SrMg2Si2O7 in Cmcm
functional: DFT (r2SCAN)
compression modulus: 96 GPa

Ag2BiZn2GaTe2O12 in I41/acd, (101) slab
functional: DFT (r2SCAN)
remark: may be polar
surface formation energy: 1.10 J m-2

LaCu2CmO4 in R-3m
functional: r2SCAN+U
maximum magnetic moment on an individual atom: 6.44 Bohr magnetons
saturation magnetic polarisation Js: 0.00 T
ferromagnetic stabilization energy relative to the lowest competing magnetic order: -17 meV per magnetic atom

NbRu3RhGa3 in R-3m, (01-12) surface
functional: DFT (PBEsol)
surface formation energy: 2.41 J m-2

Cs5RbIn2Bi2As2 in C2, (001) surface
functional: r2SCAN+rVV10
E_vac − E_VBM: 2.20 eV

Y6Sc7Te14 in R-3
functional: DFT (r2SCAN)
shear modulus μ: 30 GPa
elastic modulus: 77 GPa

Cs2NiAs2 in Cmcm
functional: DFT (r2SCAN)
theoretical density: 4.87 g/cm^3
cohesive energy Ec: 2.90 eV/atom

GaSO3Cl2F in Cm
functional: r2SCAN+rVV10
formation energy from the elements: -1.52 eV/atom

Ag2PdO3 in R32, temperature: 900, bands: hse06, carriers: electrons, doping: 19
functional: strained cells' levels (r2SCAN, without spin-orbit coupling)
electron DP constant: 3.9 eV

LiBa4Ge2ON5 in P1
functional: DFT (r2SCAN)
volume per atom: 18.4 A^3/atom

strontium dithionate (SrS2O6) in R-3m, (10-11) slab
functional: DFT (r2SCAN)
E_vac − E_VBM: 6.33 eV

LiAg2Sb in P63/mmc
functional: DFT (r2SCAN)
current spin polarization P (majority minus minority): 0.00 %
smallest principal plasma frequency: 1.90 eV
ωp (maximum over directions): 3.22 eV
resistivity–mean free path product: 42.3 10⁻¹⁶ Ω m²
best-axis resistivity scaling figure of merit ρ0 × λ: 25.7 10⁻¹⁶ Ω m²
ρλ along the worst axis: 62.5 10⁻¹⁶ Ω m²

spinel zinc indate
functional: hybrid DFT (HSE06)
magnetization M: 0.00 μ_B/atom

ThWBeB3 in Pbam
functional: hybrid DFT (HSE06)
theoretical band-gap energy: 0.00 eV

TlPaO3 in Pm-3m
functional: r2SCANh, of the electrons alone, at long wavelengths
refractive index anisotropy (Δn): 0.000
refractive index: 2.287

MgSc3CrZr3N8 in P2/m
functional: DFT (r2SCAN)
optical transmission window width above the lowest-energy plasmon: 0.00 eV
width of the hyperbolic energy window: 0.23 eV
CIELAB chroma: 12
lightness index L*: 50
a* (CIE 1976 L*a*b*): -3
CIELAB b*: -11

ordered CdTe0.8S0.2 in R3m
functional: derived from AMSET without the carriers' screening of phonons (r2SCAN's bands fitted to HSE06's, with spin-orbit coupling), and from the phonons' Boltzmann equation (r2SCAN+rVV10)
ZT_max (n-type, T = 600 K, κph scaled from 300 K): 0.15

SrPbSn2 in R-3m
functional: isotropic Eliashberg theory in r2SCAN
superconducting transition temperature from isotropic Eliashberg theory: 3.3 K

β-HfB2O5
functional: DFT (r2SCAN)
theoretical density: 6.85 g/cm^3
energy above the convex hull of competing phases: -24 meV per atom
cohesive energy Ec: 7.16 eV/atom

Ca2PbGeTe4 in Cmmm
functional: hybrid DFT (HSE06)
theoretical band-gap energy: 1.20 eV

Li2Zn2InGa5As8 in Pmm2, (100) slab
functional: r2SCAN+rVV10
surface formation energy: 0.79 J m-2

CuTiO3 in P-1, gap: G0W0, wavelength: 193, period: 100, width: 30, height: 150
functional: r2SCAN+U with the gap of VASP's G0W0@r2SCAN, with independent particles
index of refraction of the film at 193 nm: 2.27
film extinction coefficient at 193 nm: 0.85

OsTeSe in P213
functional: r2SCAN+rVV10
compression modulus: 157 GPa

LaMg5Sb9Se9S11 in Cm
functional: DFT (r2SCAN)
volume per atom: 28.2 A^3/atom

Rb2CuScCl6 in Fm-3m, temperature: 300, bands: hse06, carriers: electrons, doping: 19
functional: phonons at Γ and the response to a field (r2SCAN+U+rVV10)
zero-frequency dielectric constant ε(0) given to AMSET: 11.3
effective polar-optical-phonon (POP) energy: 23 meV

TiAl7 in P4/mmm
functional: DFT (r2SCAN)
formation energy from the elements: -0.17 eV/atom

ZrSiP in P4/nmm
functional: DFT (r2SCAN)
theoretical density: 4.84 g/cm^3
energy above the convex hull of competing phases: 167 meV per atom
cohesive energy Ec: 5.45 eV/atom
density of states at the Fermi level: 0.28 per eV per atom

CaPt3O6 in C2/m
functional: DFT (r2SCAN)
volume per atom: 14.0 A^3/atom

Al2BiSb in R3m, temperature: 300
functional: Boltzmann equation in r2SCAN+rVV10
orientation-averaged phonon thermal conductivity at 300 K from r²SCAN Boltzmann transport calculations: 24.05 W/mK
300 K lattice thermal conductivity (LTC) in the lowest-κ direction from r2SCAN Boltzmann transport calculations: 18.39 W/mK
max/min LTC anisotropy at 300 K (DFT-r2SCAN + BTE): 1.46
mean fractional phonon linewidth ⟨Γ/ω⟩ at T = 300 K from vdW-corrected r²SCAN: 0.3 %
ratio of coherence conductivity κc to total lattice thermal conductivity κL at 300 K (BTE with the r2SCAN functional): 0.16 %

YFeCoSi2 in I-4m2
functional: DFT (r2SCAN)
shear modulus μ: 104 GPa
elastic modulus: 243 GPa

MgAuZn in P4/nmm
functional: DFT (r2SCAN)
volume per atom: 17.7 A^3/atom

barium monoferrite (BaFe2O4) in Cmc21
functional: r2SCAN+U
theoretical smallest direct band-gap energy Eg,dir: 3.57 eV